| Crystal | Case | Functional | Remark | Result |
|---|---|---|---|---|
| dissociation of adsorbed CoF₂ into adsorbed CoF and F on Co(0001) | - | rev-vdW-DF2 | this method missed its lab check | transition-state energy relative to the adsorbed reactant 0.44 eV |
| chlorine adatom layer on (010)-oriented ScSi with Sc/Si surface termination (axes chosen so that c < a < b) | 1.16 nm² cell | rev-vdW-DF2 | not checked against measurements; the program warned about an electronic state | E_form per adsorbate (mean, 0.9 nm⁻², Cl₂(g) reference) -3.42 eV; E_form per adsorbate (mean, 3.4 nm⁻², Cl₂(g) reference) -3.37 eV; E_form per adsorbate (mean, 5.2 nm⁻², Cl₂(g) reference) -3.20 eV; E_form per adsorbate (mean, 6.9 nm⁻², Cl₂(g) reference) -3.09 eV; E_form per adsorbate (mean, 7.7 nm⁻², Cl₂(g) reference) -2.92 eV |